DFT results

HSE06 ΔSCF on r2SCAN+rVV10 geometries gives a surface O atom (bonded to H and Si, and to B of the adsorbate; donating an H bond to O; level with the adsorbate-free surface's top heavy atom) beside intact adsorbed BCl3 on α-SiO$_2$(0001) (quartz) with 9.7 geminal Si–OH groups per nm² (coverage 0.70 × 10¹⁴ cm⁻²) (remark: its lab check passed, but had no case like this) a core-level O 1s binding energy (from the vacuum level of the adsorbate-free surface, calibrated to one measured line) of 539.77 eV and a core-level O 1s binding-energy shift (relative to the substrate's own line) of 1.79 eV.
RPBE ΔSCF on r2SCAN+rVV10 geometries predicts that an O atom (bonded to C and Co; one of 6 alike) of gaseous tris(acetylacetonato)cobalt (Co(acac)3) (isolated molecule) has a core-level O 1s binding energy (from the vacuum level, calibrated to one measured line) of 536.52 eV and a core-level O 1s binding-energy shift (relative to O bonded to 2 H in gaseous H2O) of -3.38 eV.
PBEsol ΔSCF on r2SCAN+rVV10 geometries gives an O atom (in Cl2MoO2; bonded to Mo, and to Si of the surface) of reacted MoO2Cl2 (inserted into a surface Si-Si bond) on Si(100)-(2×1) with every dimer capped by one OH and one H, the OH groups aligned on one side of the row (coverage 0.85 × 10¹⁴ cm⁻²) (remark: its lab check passed, but had no case like this; other products may be lower; less sure, as electrons probably drifted into a level that the hole pulls down) a core-level O 1s binding energy (from the vacuum level of the adsorbate-free surface, calibrated to one measured line) of 535.64 eV.
PBEsol ΔSCF on r2SCAN+rVV10 geometries predicts that a surface O atom (bonded to H and 2 Al, and to Al of the adsorbate; 0.1 Å above the adsorbate-free surface's top heavy atom; one of 2 alike) beside the adsorbed product of the step O-H* + AlCl3 → O-AlCl2* + HCl on hydroxylated α-Al$_2$O$_3$(0001) surface with 15.3 bridging OH groups per nm² (coverage 0.73 × 10¹⁴ cm⁻²) (remark: its lab check passed, but had no case like this; the product may have lower forms) has a core-level O 1s binding energy (from the vacuum level of the adsorbate-free surface, calibrated to one measured line) of 536.55 eV and a core-level O 1s binding-energy shift (relative to the substrate's own line) of 2.21 eV.
PBEsol ΔSCF on r2SCAN+rVV10 geometries predicts that a surface O atom (bonded to Hf, and to Mo of the adsorbate; accepting an H bond from O; 0.1 Å above the adsorbate-free surface's top heavy atom) beside the adsorbed product of the step O-H* + MoO2Cl2 → O-MoO2Cl* + HCl on hydroxylated monoclinic HfO$_2$($\bar{1}$11) surface (2.3 terminal OH/nm², 2.3 bridging OH/nm²) (coverage 0.76 × 10¹⁴ cm⁻²) (remark: its lab check passed, but had no case like this; the product may have lower forms) has a core-level O 1s binding energy (from the vacuum level of the adsorbate-free surface, calibrated to one measured line) of 536.36 eV and a core-level O 1s binding-energy shift (relative to the substrate's own line) of 1.01 eV.
PBEsol ΔSCF on r2SCAN geometries gives an O atom (bonded to 2 Si at 1.62 to 1.66 Å with an angle of 123°; 3.6 Å into the amorphous SiO2 from the electrode's outer plane) in a stack of Mo(110)/amorphous SiO$_2$/Mo(110) with an excess of 1.8 O atoms nm⁻² (remark: atoms' shifts narrowly missed their lab check; one small model of the interface; the stack has a lower, rebuilt form; the oxide's binding energies are probably too high) a core-level O 1s binding energy (from the Fermi level, calibrated to one measured line) of 531.96 eV.
r2SCAN ΔSCF on r2SCAN+rVV10 geometries predicts that an O atom (bonded to O, and to Ru of the surface) of intact adsorbed O2 on pristine ruthenium (0001) substrate (coverage 0.99 × 10¹⁴ cm⁻²) (remark: at best metastable, as a reacted form is lower) has a core-level O 1s binding energy (from the Fermi level, calibrated to one measured line) of 530.28 eV.
r2SCAN ΔSCF on r2SCAN+rVV10 geometries gives an O atom (in CO; bonded to C, and to 2 W of the surface) of reacted W(CO)6 (split into C5O5W (on W) and CO (on W)) on pristine tungsten (110) substrate (coverage 0.88 × 10¹⁴ cm⁻²) (remark: its lab check passed, but had no case like this; other products may be lower) a core-level O 1s binding energy (from the Fermi level, calibrated to one measured line) of 531.90 eV.
RPBE ΔSCF on r2SCAN+rVV10 geometries predicts that an O atom (bonded to C, and to Ti of the surface) of intact adsorbed CO on bare C54-TiSi2(001) (coverage 0.64 per nm²) (remark: its lab check passed, but had no case like this; the thin slab distorts; the surface is metastable, as it has a lower form) has a core-level O 1s binding energy (from the Fermi level, calibrated to one measured line) of 530.63 eV.
PBEsol ΔSCF on r2SCAN+rVV10 geometries gives a surface O atom (bonded to 4 In; 2.2 Å below the surface's top heavy atom; one of 3 alike) of hydroxylated bixbyite In$_2$O$_3$(111) substrate with 3.4 × 10¹⁴ bridging OH groups/cm² a core-level O 1s binding energy (from the vacuum level, calibrated to one measured line) of 533.79 eV and a core-level O 1s binding-energy shift (relative to the substrate's own line) of -0.26 eV.
PBEsol ΔSCF on r2SCAN+rVV10 geometries gives an O atom (bonded to C) of gaseous pivalic acid (tBuCOOH) (isolated molecule) a core-level O 1s binding energy (from the vacuum level, calibrated to one measured line) of 537.91 eV and a core-level O 1s binding-energy shift (relative to O bonded to 2 H in gaseous H2O) of -1.99 eV.
HSE06 ΔSCF on r2SCAN+rVV10 geometries predicts that an O atom (bonded to H and C, and to Ga of the surface; donating an H bond to O) of intact adsorbed EtOH on OH-terminated amorphous InGaZnO$_4$ (6.9 OH nm⁻²) (coverage 0.86 × 10¹⁴ cm⁻²) (remark: its lab check passed, but had no case like this; one small patch, and a learned potential made the glass; the surface is metastable, as it has a lower form) has a core-level O 1s binding energy (from the vacuum level of the adsorbate-free surface, calibrated to one measured line) of 537.54 eV and a core-level O 1s binding-energy shift (relative to the substrate's own line) of 3.00 eV.